Calculated properties

We ran PBE0-D3(BJ) on gaseous Hf(NMe2)2(OH)2 and found that its Hf-L bond length (L bound through N) is 2.031 angstrom, its Hf-L bond length (L bound through O) is 1.936 angstrom, its IAO charge on the central Hf is 1.53 e and its Bader charge of the central Hf atom is 2.58 e.
We ran PBE0-D3(BJ) on gaseous Hf(NEt2)(OMe)3 and found that its Hf-L bond length (L bound through N) is 2.045 angstrom, its Hf-L bond length (L bound through O) is 1.922 angstrom, its IAO charge on the central Hf is 1.52 e and its Bader charge of the central Hf atom is 2.63 e.
When gaseous Hf(NMe2)(OH)⁺ (doublet, cation of: (dimethylamido)(hydroxo)hafnium) is calculated with ωB97X-D3(BJ), the r(Hf-N) is 1.943 angstrom, the r(Hf-O) is 1.854 angstrom and the bond angle ∠(N–Hf–O) is 109 deg.
We ran ωB97X-D3(BJ) on the reactant complex of the gas-phase reaction Hf(N(CH3)2)3Cp + C6H5OH → Hf(OC6H5)(N(CH3)2)2Cp + HN(CH3)2 (singlet; second reactant: a molecular model of a phenolic hydroxyl; surface modeled: an oxidised carbon mask, or a resist) and found that its Hf-N internuclear distance for the bond broken in going from reactants to products is 2.11 angstrom, its MBO(Hf–N) for the bond broken during the reaction is 0.82, its H-O internuclear distance for the bond broken in going from reactants to products is 0.99 angstrom, its MBO(H–O) for the bond broken during the reaction is 0.88, its r_Hf–O (bond formed during the reaction) is 3.46 angstrom and its Hf-O MBO (bond formed on reaction) is 0.09.
We ran ωB97X-D3(BJ) on the gas-phase reaction Hf(CH3O)3Cp + Si(NH2)4 → Hf(CH3O)3(NH2) + Si(NH2)3(cyclo[CHCHCHCHCH]) (second reactant: a molecular model of an amino group; surface modeled: silicon nitride) and found that its d(Hf–N) of the new bond in the first product is 2.06 angstrom, its Mayer bond order of the new Hf-N bond in the first product is 1.02, its q<sub>Hirshfeld</sub>(Hf) in product 1 is 0.85 e, its d(Si–C) of the new bond in the second product is 1.91 angstrom, its Mayer bond index for the Si-C bond formed in the second product is 0.92 and its partial atomic charge of silicon in the second product (Hirshfeld method) is 0.45 e.
When the product adduct of Hf(CH<sub>3</sub>CH<sub>2</sub>NCH<sub>3</sub>)<sub>3</sub>(OSiH<sub>3</sub>) and CH<sub>3</sub>CH<sub>2</sub>NHCH<sub>3</sub> resulting from the gas-phase reaction between Hf(CH<sub>3</sub>CH<sub>2</sub>NCH<sub>3</sub>)<sub>4</sub> and SiH<sub>3</sub>OH (singlet; second reactant: a molecular model of a lone silanol, in its smallest model; surface modeled: silica) is calculated with ωB97X-D3(BJ), the Hf-N internuclear distance for the bond broken in going from reactants to products is 2.52 angstrom, the MBO(Hf–N) for the bond broken during the reaction is 0.27, the H-O internuclear distance for the bond broken in going from reactants to products is 2.54 angstrom, the MBO(H–O) for the bond broken during the reaction is 0.00, the r_Hf–O (bond formed during the reaction) is 2.02 angstrom and the Hf-O MBO (bond formed on reaction) is 0.84.
When the third intermediate in the aqueous cleavage of the Hf-N bond of Hf(OH)3-NH2 (a cluster model of the oxidised surface of a nitride of Hf) by H2O2 (keeping its O-O bond) (3 further explicit waters, etchant at 1 mol/L, a path on which the metal first binds the new group; at this point: with the bond whole and a new group other than water on the metal) is calculated with B3LYP-D4/C-PCM, the r(Hf–N_leaving) is 2.388 angstrom.
We ran ωB97X-D3(BJ) on gaseous Hf(NH2)2⁺ (doublet, cation of: diamidohafnium) and found that its distance between the central Hf atom and a coordinating N atom is 1.955 angstrom and its bond angle ∠(N–Hf–N) is 110 deg.
When the transition state of the gas-phase reaction Hf(N(CH3)2)3Cp + SiH(NH2)3 → HfH(N(CH3)2)2Cp + Si(NH2)3(N(CH3)2) (singlet path, step 2 of 2; second reactant: a molecular model of a hydride on nitride; surface modeled: silicon nitride) is calculated with ωB97X-D3(BJ), the Hf-N internuclear distance for the bond broken in going from reactants to products is 2.21 angstrom, the MBO(Hf–N) for the bond broken during the reaction is 0.68, the Si-H internuclear distance for the bond broken in going from reactants to products is 1.50 angstrom, the MBO(Si–H) for the bond broken during the reaction is 0.83, the r_Hf–H (bond formed during the reaction) is 2.38 angstrom and the Hf-H MBO (bond formed on reaction) is 0.14.
We ran ωB97X-D3(BJ) on gaseous Hf(NCO)3⁻ (singlet, anion of: tris(isocyanato)hafnium) and found that its distance between the central Hf atom and a coordinating N atom is 2.089 angstrom and its bond angle ∠(N–Hf–N) is 120 deg.
When gaseous Hf(NMe2)3(OSiMe3) is calculated with PBE0-D3(BJ), the Hf-L bond length (L bound through N) is 2.028 angstrom, the Hf-L bond length (L bound through O) is 1.950 angstrom, the IAO charge on the central Hf is 1.43 e and the Bader charge of the central Hf atom is 2.50 e.
When the second intermediate in the aqueous cleavage of the Hf-N bond of Hf(OH)3-NHHf(OH)3 (a cluster model of the oxidised surface of a nitride of Hf) by H2O2 (keeping its O-O bond) (3 further explicit waters, etchant at 1 mol/L, a path on which the metal first binds the new group; at this point: with the bond whole and a new group other than water on the metal) is calculated with B3LYP-D4/C-PCM, the r(Hf–N_leaving) is 2.372 angstrom.
We ran ωB97X-D3(BJ) on the gas-phase reaction HfCpCl3 + cyclo[NHSiH2NHSiH2] → Hf(cyclo[NSiH2NHSiH2])Cl3 + CpH (second reactant: a molecular model of a silazane ring of two Si; surface modeled: silicon nitride) and found that its d(Hf–N) of the new bond in the first product is 1.97 angstrom, its Mayer bond order of the new Hf-N bond in the first product is 1.16, its q<sub>Hirshfeld</sub>(Hf) in product 1 is 0.70 e, its d(H–C) of the new bond in the second product is 1.11 angstrom and its Mayer bond index for the H-C bond formed in the second product is 0.92.